Simulation summary

Ru2SiW, (110) thin film, ~8 Å thick, indexed on the ordered crystal's axes, outermost Ru replaced by Fe; HSE; density of states N(E) averaged over approximately E_F ± 0.2 eV: 0.314 states/eV per atom; spin polarisation in the vicinity of the Fermi level: -3.13 %; largest atomic spin magnetic moment: 2.812 μ_B
YRhBi2 (P4/nmm); GGA-PBEsol; ΔE_f: -0.60 eV atom⁻¹
FeTi2(100) slab (I4/mmm), film thickness 8.9 Å; GGA-PBEsol; net magnetization: 0.19 μB/atom
TiFe2Si (Fm-3m), (110) surface, 6.0 Å film; r2SCAN+rVV10 (remark: doubtful); WF: 4.51 eV
Ta2Nb5 (I4/mmm), (110) surface, 6.9 Å film; r²SCAN; WF: 4.73 eV
Fe11Si5 (Pm-3m), Sn substituting for Fe (next to 8 Fe), 9.09% Sn; BEEF-vdW; density of states N(E) averaged over approximately E_F ± 0.4 eV: 0.664 states/eV per atom; spin polarisation in the vicinity of the Fermi level: 32.75 %; total spin magnetic moment of the cell: 8.314 μ_B; largest atomic spin magnetic moment: 2.718 μ_B
GeSiV (P3_212); r²SCAN; cell volume per atom: 13.4 A^3/atom
Ca2ZrPd9 (P4/mmm), neutral Pd interstitial, 24-atom cell, from the pure elements; HSE (remark: doubtful: it includes the strain energy of another functional's geometry); defect formation enthalpy ΔH_f: 2.47 eV
mercury pyroantimonate (Fd-3m), neutral antimony vacancy defect, 44-atom simulation cell; HSE (remark: doubtful: a missing or small moment may come from starting with too little spin, or none); calculated largest energy gap near the Fermi level: 0.775 eV; calculated HOMO-LUMO gap: 0.000 eV
CoGe2Zr2 (C2/m); GGA-PBEsol; density of states N(E) averaged over approximately E_F ± 0.4 eV: 0.676 states/eV per atom; modulus of rigidity (Hill average): 72.26 GPa; Young's modulus (Voigt–Reuss–Hill average): 188.1 GPa; ν (Hill average): 0.302
Al2Cu2PtRhTi2 (P-4m2); HISS+SOC; calculated E_gap: 0.00 eV
B20 CoSi (P213), Ag substituting for Si, 6.25% Ag; r²SCAN (remark: doubtful: the moment doesn't fit the electron count, so bands are partly filled on this k-mesh); calculated HOMO-LUMO gap: 0.000 eV
FeNiPd (I4mm); PBEsol+DMFT; calculated E_gap: 0.00 eV
AlC2MoTi2 (P6_3mc), neutral aluminum vacancy defect, 48-atom supercell, elemental reference states; N12 (remark: doubtful: it includes the strain energy of another functional's geometry); defect formation enthalpy ΔH_f: 3.33 eV
CsLiMgS2 (C2/m), bromine-on-sulfur substitution (5-fold site), substituted fraction x = 1/12; PET-OMat-S (machine-learned potential); substitution energy: 0.80 eV
CNNb2 (Imm2), sulfur-on-nitrogen substitution, with 12.5% sulfur; GGA-PBEsol; density of states N(E) averaged over approximately E_F ± 0.4 eV: 0.476 states/eV per atom
Rh7Ru (Fm-3m), neutral rhodium vacancy defect (next to 10 Rh and 2 Ru), 32-atom simulation cell; r²SCAN; average outward movement of the atoms coordinating the defect site: -0.018 Å; max. displacement of host atoms: 0.029 Å
CrN5Ti2Zr2 (I4/mmm); rMS-RPBEl; density of states N(E) averaged over approximately E_F ± 0.2 eV: 0.386 states/eV per atom; spin polarisation in the vicinity of the Fermi level: -0.28 %; largest atomic spin magnetic moment: 2.742 μ_B
FeIr2Pt(100) slab (I-4m2), film thickness 7.6 Å; BLYP; WF: 4.69 eV
NiO2 (R-3m), sheet, 3 layers; r2SCAN+D3(BJ); average electron effective mass: 0.87 m₀
Hf3RhCu2 (P4/mmm), (101) surface, 9.2 Å film; HSE; WF: 3.77 eV
MoNbPd4(110) slab (Pmmm), film thickness 9.0 Å; GGA-PBEsol; density of states N(E) averaged over approximately E_F ± 0.2 eV: 0.888 states/eV per atom
ordered Cd0.8Zn0.2S (Imm2); HSE; calculated minimum direct band gap: 2.261 eV
LaYCu2 (Fm-3m), (110) surface, 9.9 Å film; r²SCAN; density of states N(E) averaged over approximately E_F ± 0.2 eV: 0.868 states/eV per atom
cubic hafnium pyrovanadate (Pa-3), germanium-on-oxygen substitution (next to 2 V), substituted fraction x = 1/28; GGA-PBEsol; calculated largest energy gap near the Fermi level: 1.715 eV; calculated HOMO-LUMO gap: 0.380 eV
UAuSn (P63/mmc); GGA-PBEsol; net magnetization: 0.91 μB/atom
In3Sn(111) slab (Pm-3m), film thickness 10.8 Å; LDA; WF: 4.02 eV
HfN5Y4(110) slab (I4/m), film thickness 10.7 Å; r2SCAN+SOC; density of states N(E) averaged over approximately E_F ± 0.2 eV: 0.259 states/eV per atom
Al3CuRu2(110) slab (P4/mmm), film thickness 8.6 Å; SOGGA; density of states N(E) averaged over approximately E_F ± 0.2 eV: 0.543 states/eV per atom
Cd5ZnS2Se4 (Cm), neutral S vacancy (site 1 of 2), 36-atom cell; revM06; calculated largest energy gap near the Fermi level: 3.895 eV; calculated HOMO-LUMO gap: 3.895 eV
MnIr2Al4 (R-3m); r²SCAN; a-axis lattice constant: 4.229 Å; c: 20.21 Å; density: 8.708 g cm⁻³; mean nearest-neighbour distance: 2.516 Å; smallest interatomic separation: 2.479 Å
F3InMn(100) slab (C2/m), film thickness 10.8 Å; GGA-PBEsol (remark: not the ground state); γ_surf: 0.19 J m-2